monoclinic Al7P6Sb (No. 8) by r2SCAN -> shortest Sb–neighbor distance in the first coordination shell 2.585 Å, distance from Sb to its farthest first-shell neighbor 2.622 Å
GaAl3P2Sb2 (Cm) by HSE06 -> shortest Sb–neighbor distance in the first coordination shell 2.578 Å, distance from Sb to its farthest first-shell neighbor 2.661 Å